WC predicts that the (10-11) surface of In6Sn7 [R-3m] (10.9 Å film) (remark: doubtful: the cells may differ in a second way, such as a distortion that only some of them made, so their differences needn't come from the stated change) has a work function φ of 3.96 eV.

BLYP predicts that the (100) surface of HfNiGe2 [Pmn21] (7.8 Å film) has a work function φ of 3.91 eV.

HISS predicts that CaLa2Pt2PdSn3(010) [Amm2, #38] (13.1 Å film) has a work function φ of 2.69 eV.

PBEsol predicts that BaIn(010) [Cmcm, #63] (12.4 Å film) has a work function φ of 2.16 eV.

PBEsol predicts that a (10-10) thin film of Hf6AgSb2 (about 13 Å thick (on the ordered crystal's own axes), with Zr for the outermost Hf) has a work function φ of 3.96 eV.

HSE06 predicts that TaCo4Al5(110) [P4/mmm, #123] (8.0 Å film) has a work function φ of 4.53 eV.

r²SCAN predicts that RhPd8(110) [I4/mmm, #139] (5.8 Å film) has a work function φ of 5.08 eV.

HSE12 gives the (101) surface of Al8Si [I4/mmm] (3.6 Å film) a work function φ of 4.54 eV.